Relaxed structures from a DFT study of Ba on Hf's site next to Ti on Hf's site in HfO2 (P21/c)

They can include metastable forms, forms that only their symmetry keeps from distorting, and reference structures, such as a clean host or a free molecule. Many lattices were held, and may come from another functional. Learned potentials proposed many of the starting structures, and made any amorphous part.

A supercell with the defect (1 Ba, 46 Hf, 96 O and 1 Ti atoms, charge -2), relaxed in r2SCAN:
144
Lattice="-4.2489 10.3633 -5.2169 4.2489 10.3633 5.2169 11.0918 -5.1816 -5.2374" pbc="T T T"
Hf 7.813 5.363 -8.923
O 6.658 3.761 -7.73
O 6.387 6.27 -7.713
O 6.748 9.132 -7.566
O 3.441 6.066 -7.096
O 8.655 6.133 -7.05
O 8.511 11.299 -7.051
O 8.48 0.881 -7.048
Hf 5.14 4.933 -6.704
Hf 5.071 10.211 -6.738
Hf 2.2 7.536 -6.355
Hf 7.319 2.357 -6.317
Hf 7.331 7.555 -6.301
O 3.935 8.607 -6.106
O 3.884 3.459 -6.014
O 9.024 3.482 -6.045
O -1.198 8.638 -6.025
O 9.04 8.671 -6.026
O 5.71 1.275 -5.355
O 0.622 6.438 -5.362
O 10.884 6.439 -5.367
O 10.782 1.269 -5.338
O 5.71 6.452 -5.29
O 0.616 11.615 -5.328
O 10.849 11.601 -5.343
O 5.733 11.677 -5.334
O 6.211 3.938 -5.113
O 1.13 9.097 -5.135
O 6.191 9.12 -5.067
O 2.925 6.89 -4.458
O 7.969 1.848 -4.384
O 8.051 6.905 -4.425
O -2.15 12.089 -4.402
O 2.912 12.137 -4.37
O 8.044 12.084 -4.434
Hf 9.768 8.009 -4.177
Hf 4.64 2.807 -4.139
Hf 9.751 2.827 -4.134
Hf -0.429 7.969 -4.144
Hf 4.644 7.988 -4.148
Hf 9.79 13.133 -4.137
Hf -0.462 13.177 -4.128
Hf 4.657 13.201 -4.137
Ba 9.488 -2.601 -4.011
Hf 11.918 0.168 -3.719
Hf 6.843 0.263 -3.689
Hf 1.745 5.387 -3.708
Hf 6.84 5.415 -3.699
Hf 12.006 5.391 -3.736
Hf 1.762 10.585 -3.719
Hf 6.852 10.589 -3.707
Hf 12.001 10.572 -3.723
Ti 6.944 15.577 -3.552
O 3.479 9.508 -3.452
O 8.612 -0.479 -3.403
O 3.466 4.312 -3.427
O 8.581 4.358 -3.438
O -1.591 9.465 -3.411
O 8.546 9.477 -3.425
O 8.581 14.639 -3.381
O 3.474 14.7 -3.429
O 10.438 6.501 -2.83
O 5.347 16.807 -2.772
O 5.262 1.357 -2.717
O 10.425 1.396 -2.71
O 0.187 6.503 -2.73
O 5.245 6.536 -2.725
O 0.223 11.702 -2.737
O 5.28 11.693 -2.731
O 10.402 11.655 -2.747
O 10.837 9.029 -2.569
O 5.809 -1.358 -2.529
O 0.68 3.822 -2.548
O 5.776 3.859 -2.51
O 10.897 3.882 -2.498
O 0.711 9.011 -2.513
O 5.77 9.037 -2.488
O 0.675 14.219 -2.503
O 5.787 14.178 -2.493
O 12.751 6.043 -1.853
O 2.521 0.862 -1.817
O 2.49 6.04 -1.821
O 7.515 6.036 -1.825
O 2.49 11.203 -1.798
O 7.619 11.267 -1.838
O 2.503 16.407 -1.797
O 7.527 0.88 -1.698
Hf 4.226 -0.223 -1.545
Hf -0.911 4.901 -1.516
Hf 4.21 4.97 -1.53
Hf 9.292 5.004 -1.535
Hf -0.847 10.144 -1.518
Hf 4.204 10.136 -1.526
Hf 9.315 10.151 -1.537
Hf -0.904 15.346 -1.54
Hf 4.228 15.332 -1.548
Hf 11.451 7.514 -1.224
Hf 1.319 2.376 -1.082
Hf 6.41 2.406 -1.069
Hf 11.562 2.408 -1.106
Hf 1.296 7.52 -1.083
Hf 6.417 7.578 -1.081
O 13.132 8.651 -1.082
Hf 1.336 12.743 -1.106
Hf 6.428 12.72 -1.089
Hf 1.329 17.92 -1.077
O 3.074 13.794 -0.853
O 3.079 3.436 -0.825
O 8.151 3.475 -0.809
O 13.279 3.48 -0.794
O 3.028 8.613 -0.829
O 8.057 8.753 -0.784
O 9.631 6.656 -0.437
O -0.057 1.073 -0.178
O 4.848 6.436 -0.114
O 4.872 11.606 -0.127
O 0.344 3.985 0
O 5.357 3.947 0.116
O 0.254 9.095 0.117
O 5.316 9.101 0.12
O 10.486 9.123 0.084
O 0.272 14.286 0.098
O 5.366 14.292 0.087
O 0.27 19.38 0.148
O 10.449 4.034 0.154
O 11.744 6.501 0.607
O 2.049 6.864 0.787
O 7.147 6.93 0.815
O 2.085 12.087 0.792
O 7.178 12.071 0.798
O 2.082 17.265 0.803
Hf 8.937 7.944 1.037
Hf 3.761 7.958 1.071
Hf 3.802 13.166 1.069
Hf 6.003 5.411 1.519
Hf 6.019 10.559 1.525
O 2.653 14.719 1.717
O 2.603 4.318 1.8
O 2.613 9.464 1.784
O 7.737 9.474 1.802
O 4.438 6.518 2.498
O 4.444 11.686 2.465
O 4.933 9.017 2.724
Hf 3.375 10.123 3.681
